{"formula": "MgZrAu6", "sg": "C2/m", "case": "tantalum substituting for zirconium, 1 out of 4", "xc": "r2SCAN+SOC", "D(E) averaged from about 0.4 eV below to about 0.4 eV above EF [states/eV per atom]": 0.340}
{"formula": "La2Cu6P3", "sg": "P31m", "xc": "BEEF-vdW", "D(E) averaged from about 0.4 eV below to about 0.4 eV above EF [states/eV per atom]": 0.421}
{"formula": "Y2Cu3Zn4Al", "sg": "P-4m2", "case": "neutral antisite copper on the zinc sublattice (site 1 of 3), 40-atom simulation cell", "xc": "GGA-PBEsol", "remark": "doubtful: it relaxed to a cell whose proportions differ from the given one's by over 8%", "D(E) averaged from about 0.4 eV below to about 0.4 eV above EF [states/eV per atom]": 0.508}
{"formula": "Y2Al3", "sg": "Cmcm", "xc": "r2SCAN meta-GGA", "D(E) averaged from about 0.4 eV below to about 0.4 eV above EF [states/eV per atom]": 0.614}
{"formula": "Ni2AuInSb", "sg": "P3m1", "case": "neutral gold vacancy, 45-atom simulation cell", "xc": "DFT-LDA", "D(E) averaged from about 0.4 eV below to about 0.4 eV above EF [states/eV per atom]": 0.469}
{"formula": "HfTiRu6C", "sg": "F-43m", "xc": "vdW-DF-cx", "D(E) averaged from about 0.4 eV below to about 0.4 eV above EF [states/eV per atom]": 1.028}
{"formula": "Ti6FeIn2", "sg": "P-62m", "case": "tungsten substituting for titanium (13-fold site), 1 out of 18", "xc": "GGA-PBEsol", "D(E) averaged from about 0.4 eV below to about 0.4 eV above EF [states/eV per atom]": 1.154}
{"formula": "Nb5Ir4Zn", "sg": "P4/mmm", "xc": "r2SCAN meta-GGA", "D(E) averaged from about 0.4 eV below to about 0.4 eV above EF [states/eV per atom]": 0.760}
{"formula": "SrPd3Au2", "sg": "P6/mmm", "case": "neutral interstitial strontium, 36-atom simulation cell", "xc": "r2SCAN+SOC", "D(E) averaged from about 0.4 eV below to about 0.4 eV above EF [states/eV per atom]": 0.456}
{"formula": "Au3Cu2Ge", "sg": "P4/mmm", "xc": "r2SCAN+SOC", "D(E) averaged from about 0.4 eV below to about 0.4 eV above EF [states/eV per atom]": 0.321}
{"formula": "Ba3LaFe2O9", "sg": "P-3m1", "xc": "r2SCAN+rVV10", "D(E) averaged from about 0.4 eV below to about 0.4 eV above EF [states/eV per atom]": 0.146, "degree of spin polarisation around EF [%]": 83.56, "largest atomic spin magnetic moment [Bohr magnetons]": 2.980}
{"formula": "Ba2GeTe5", "sg": "Cm", "xc": "MS1", "D(E) averaged from about 0.4 eV below to about 0.4 eV above EF [states/eV per atom]": 0.134}
{"formula": "L12 Pt3Sn", "sg": "Pm-3m", "xc": "WC", "D(E) averaged from about 0.4 eV below to about 0.4 eV above EF [states/eV per atom]": 0.336}
{"formula": "enargite-type Cu3SbS4", "case": "phosphorus substituting for sulfur (site 2 of 3), 1 out of 16", "xc": "DFT-LDA", "D(E) averaged from about 0.4 eV below to about 0.4 eV above EF [states/eV per atom]": 0.316}
{"formula": "TaNb6Pd", "sg": "I4/mmm", "case": "neutral Ta vacancy, 32-atom cell", "xc": "GGA-PBEsol", "D(E) averaged from about 0.4 eV below to about 0.4 eV above EF [states/eV per atom]": 0.972}
{"formula": "Au3Al2", "sg": "Pnma", "xc": "HSE06 hybrid DFT", "D(E) averaged from about 0.4 eV below to about 0.4 eV above EF [states/eV per atom]": 0.191}
{"formula": "Fe2TlSnO6", "sg": "R3", "xc": "mBEEF", "D(E) averaged from about 0.4 eV below to about 0.4 eV above EF [states/eV per atom]": 0.391, "degree of spin polarisation around EF [%]": -26.58, "largest atomic spin magnetic moment [Bohr magnetons]": 4.002}
{"formula": "Ni3Al8", "sg": "C2/m", "case": "neutral nickel vacancy (next to 11 Al and 1 Ni), 33-atom simulation cell", "xc": "r2SCAN meta-GGA", "D(E) averaged from about 0.4 eV below to about 0.4 eV above EF [states/eV per atom]": 0.447}
{"formula": "ordered W1.5Mo1.5Pt", "sg": "P4mm", "case": "manganese substituting for tungsten (next to 2 Mo, 4 Pt and 6 W), 1 out of 12", "xc": "DFT-LDA", "D(E) averaged from about 0.4 eV below to about 0.4 eV above EF [states/eV per atom]": 0.849, "degree of spin polarisation around EF [%]": -2.25, "net magnetic moment of the simulation cell (spin only) [Bohr magnetons]": 1.47, "largest atomic spin magnetic moment [Bohr magnetons]": 1.634}
{"formula": "Y2Ni4GeAs3", "sg": "P-4m2", "xc": "r2SCAN meta-GGA", "D(E) averaged from about 0.4 eV below to about 0.4 eV above EF [states/eV per atom]": 0.471}
{"formula": "YFeCo3B", "sg": "P6/mmm", "case": "oxygen substituting for boron, 1 out of 6", "xc": "r2SCAN+rVV10", "D(E) averaged from about 0.4 eV below to about 0.4 eV above EF [states/eV per atom]": 0.676, "degree of spin polarisation around EF [%]": -44.95, "net magnetic moment of the simulation cell (spin only) [Bohr magnetons]": 33.65, "largest atomic spin magnetic moment [Bohr magnetons]": 2.925}
{"formula": "NpCuPO", "sg": "P4/nmm", "case": "neutral Cu-on-P antisite, 32-atom cell", "xc": "GGA-PBEsol", "D(E) averaged from about 0.4 eV below to about 0.4 eV above EF [states/eV per atom]": 1.305, "degree of spin polarisation around EF [%]": 91.32, "net magnetic moment of the simulation cell (spin only) [Bohr magnetons]": 25.99, "largest atomic spin magnetic moment [Bohr magnetons]": 2.763}
{"formula": "W4MoO12", "sg": "I4/mmm", "case": "neutral interstitial oxygen, 34-atom simulation cell", "xc": "DFT-LDA", "D(E) averaged from about 0.4 eV below to about 0.4 eV above EF [states/eV per atom]": 0.374, "degree of spin polarisation around EF [%]": -8.81, "largest atomic spin magnetic moment [Bohr magnetons]": 1.131}
{"formula": "La3SnO3", "sg": "P-1", "xc": "HSE06 hybrid DFT", "remark": "doubtful", "D(E) averaged from about 0.4 eV below to about 0.4 eV above EF [states/eV per atom]": 0.169}